Calculations on diffusion of the Al interstitial or interstitialcy along the Σ13 (510)[001] symmetric tilt grain boundary in diamond-cubic Si (in the +1 charge state) with DD-PBE0 (remark: not checked against measurements; no finite-size charge correction) yield a ΔEm ([001]) of 1.49 eV and a ΔEm ([1-50]) of 1.37 eV. Calculations on vacancy-mediated Ni diffusion in cubic TiN in Fm-3m (occupying the N lattice site, associated with a missing N atom) with optB86b-vdW on r2SCAN geometries (remark: not checked against measurements; activation energies built on it missed their lab check) yield a 3D migration barrier of 2.78 eV and a highest transition-state energy among the impurity hops, referenced to the ground-state impurity–vacancy complex of 1.51 eV. With PBEsol, we obtain for the vacancy left by removing one Pd atom from the Pd/Si-terminated (10-10) surface of Fe2P-type Pd2Si (ideal bulk truncation, energetically most favorable termination) (remark: the same calculation in r2SCAN missed its lab check on pure metals' adatoms; the crystal distorts easily, so it may depend on the cell) a migration energy Em for motion along [001] of 0.66 eV and an Arrhenius activation energy for diffusion (formation + migration) in direction [001], stoichiometric material at 300 °C of 1.05 eV. Calculations on Ti-vacancy-assisted migration of Ti-site Pt in C54-TiSi2 (path: the lowest for long-range travel along one line) with PBEsol (remark: not checked against measurements) yield an activation energy for migration of 4.42 eV. With optB86b-vdW on r2SCAN geometries, we obtain for vacancy-mediated Mo diffusion in cubic Nb in Im-3m (occupying the Nb lattice site, associated with a missing Nb atom) (remark: not checked against measurements) a 3D migration barrier of 1.21 eV, a highest transition-state energy among the impurity hops, referenced to the ground-state impurity–vacancy complex of 1.21 eV and a solute–vacancy binding energy (positive = attractive) of 0.09 eV. Calculations on a Si-site vacancy in orthorhombic ZrSi in Cmcm with RPBE (remark: the same calculation in r2SCAN missed its lab check on diffusion in compounds; a lower path may exist) yield a migration barrier along b of 4.76 eV and an activation energy for diffusion along b (formation + migration), stoichiometric crystal at 300 °C of 6.86 eV. With RPBE, we obtain for substitutional Sc on the Al sublattice paired with a single Al vacancy in cubic ScAl in Pm-3m (remark: the same calculation in r2SCAN missed its lab check on diffusion in compounds) an activation energy for migration of 1.52 eV, an activation energy for diffusion (formation + migration), stoichiometric crystal at 300 °C of 3.03 eV and an activation energy for migration, measured from the lowest-lying metastable configuration on the path of 1.46 eV. With r²SCAN, we obtain for As_i diffusion in alpha-Al2O3 in R-3c (path: the lowest for long-range travel, charge -1) (remark: not checked against measurements) an activation energy for migration of 1.31 eV, a pressure derivative of the migration barrier, dE_m/dP of 6.4 Å3, a ∂Em/∂ε_biax in the (001) plane, tensile strain positive of 20 meV/%, a minimum strain derivative of the migration barrier over orientations, uniaxial stress along [100] (tensile strain positive) of -12 meV/% and an upper limit over orientations of the slope of hopping barrier versus tensile strain, uniaxial loading along [100] of 42 meV/%. Calculations on vacancy-mediated Mo diffusion in trigonal Ta2C in P-3m1 (occupying the Ta lattice site, associated with a missing Ta atom) with r²SCAN (remark: not checked against measurements; activation energies built on it missed their lab check) yield an Em in the (001) plane of 3.21 eV, an upper bound on the migration barrier for three-dimensional diffusion of 6.01 eV and a highest transition-state energy among the impurity hops, referenced to the ground-state impurity–vacancy complex of 3.21 eV. With r²SCAN, we obtain for W_i diffusion in tetragonal TiTaN2 in I41/amd (ordered alloy) (remark: not checked against measurements) a migration barrier Em (∥ [100]) of 1.59 eV, a 3D migration barrier of 1.82 eV and an E_sol of W at the highest saddle point (μ_W = E_bulk) of 10.65 eV. Calculations on Ni diffusion via vacancies in cubic NiAl in Pm-3m (diffusion of a constituent element) with optB86b-vdW on r2SCAN geometries (remark: not checked against measurements; an upper bound; activation energies built on it missed their lab check) yield a 3D migration barrier of 2.52 eV. With r²SCAN, we obtain for Ta_i diffusion in 4H-SiC in P63mc (path: the lowest for long-range travel within one plane, charge 0) (remark: not checked against measurements) an activation energy for migration of 1.98 eV. With HSE06, we obtain for Zn migration by the interstitial mechanism in alpha-quartz SiO2 in P3221 (path: the lowest for long-range travel along one line, charge 0) (remark: not checked against measurements) an activation energy for migration of 0.08 eV. With PBEsol, we obtain for diffusion of the N vacancy along the (10-13) twin boundary in WC-type TaN (remark: not checked against measurements) a ΔEm ([1-210]) of 2.09 eV, a ΔEm ([30-3-2]) of 4.69 eV, a minimum migration barrier over directions, relative to the bulk value of -1.80 eV and a migration barrier in the easiest direction minus the bulk's, plus the segregation energy of -4.29 eV. With PBEsol, we obtain for Ti-vacancy-assisted migration of Ti-site Mg in α-Ti in P63/mmc (path: the lowest for long-range travel within one plane) an activation energy for migration of 0.56 eV. Calculations on the Cu vacancy on Al-terminated C2/m CuAl(110) (ideal cleavage, energetically preferred termination, indexed in the cell with β = 125°) with PBEsol (remark: the same calculation in r2SCAN missed its lab check on pure metals' adatoms; its lowest form is Al vacancy plus Al on Cu's site; a lower path may exist; a lower form of the defect may exist; may depend on the cell's size; this ideal face wouldn't be stable in equilibrium; the path runs obliquely to this direction) yield a migration energy Em for motion along [1-10] of 1.21 eV, an ETS − E(unreconstructed defect) for migration along [1-10] of 0.49 eV, an Em⊥, migration barrier perpendicular to the [1-10] direction of 1.21 eV and a saddle-point energy for hopping across [1-10], referenced to the unreconstructed defect of 0.49 eV. Calculations on In migration by the vacancy mechanism in wurtzite AlN in P63mc (path: the lowest for long-range travel within one plane, on Al's site, paired with a vacancy of Al, charge -3) with PBEsol (remark: not checked against measurements) yield an activation energy for migration of 2.18 eV. With RPBE, we obtain for Sc vacancy in Al2Sc in Fd-3m (remark: the same calculation in r2SCAN missed its lab check on diffusion in compounds) an activation energy for migration of 0.82 eV and an activation energy for diffusion (formation + migration), stoichiometric crystal at 300 °C of 2.66 eV. Calculations on Li_i diffusion in baddeleyite (ZrO2) (path: the lowest for long-range travel within one plane, charge +1) with HSE06 (remark: not checked against measurements) yield an activation energy for migration of 1.13 eV. Calculations on Ag_i diffusion in hexagonal Ti2AlC in P63/mmc with optB86b-vdW on r2SCAN geometries (remark: not checked against measurements) yield an Em in the (001) plane of 0.26 eV, an upper bound on the migration barrier for three-dimensional diffusion of 7.84 eV and an E_sol of Ag at the highest saddle point (μ_Ag = E_bulk) of 1.44 eV. Calculations on Al self-interstitial diffusion along the Σ5(310)[001] symmetric tilt grain boundary of CsCl-type IrAl with r²SCAN (remark: not checked against measurements) yield a ΔEm ([001]) of 1.30 eV. With RPBE, we obtain for diffusion of the Ni vacancy along the Σ5 (210)[001] symmetric tilt grain boundary in fluorite NiSi2 (remark: not checked against measurements) a ΔEm ([001]) of 1.58 eV, a ΔEm ([1-20]) of 1.58 eV, a minimum migration barrier over directions, relative to the bulk value of -0.26 eV and a migration barrier in the easiest direction minus the bulk's, plus the segregation energy of -1.20 eV. Calculations on Mo migration by the vacancy mechanism in W in Im-3m (on W's site, paired with a vacancy of W) with PBEsol on r2SCAN geometries (remark: not checked against measurements) yield a 3D migration barrier of 1.74 eV, a highest transition-state energy among the impurity hops, referenced to the ground-state impurity–vacancy complex of 1.56 eV and a solute–vacancy binding energy (positive = attractive) of 0.02 eV. Calculations on the Al adatom on Al/Rh-terminated CsCl-type RhAl(211) (ideal cut) with PBEsol (remark: the same calculation in r2SCAN missed its lab check on pure metals' adatoms; this ideal face wouldn't be stable in equilibrium) yield a migration energy Em for motion along [01-1] of 1.45 eV and an Em⊥, migration barrier perpendicular to the [01-1] direction of 1.47 eV. With PBEsol, we obtain for diffusion of the Si vacancy in bulk MnP-type NiSi (remark: not checked against measurements) a diffusion barrier of 0.95 eV. Calculations on a Ru self-interstitial in tetragonal Ru2Al3 in I4/mmm with PBEsol (remark: the same calculation in r2SCAN missed its lab check on diffusion in compounds; a lower path may exist; uses lower magnetic states in which it wasn't relaxed) yield an activation energy for migration within the ab plane of 0.27 eV, an activation energy for diffusion in the basal plane (formation + migration), stoichiometric crystal at 300 °C of 6.39 eV, a migration energy Em (∥ c) of 0.35 eV and a defect formation energy plus migration barrier along the c axis, stoichiometric crystal at 300 °C of 6.47 eV.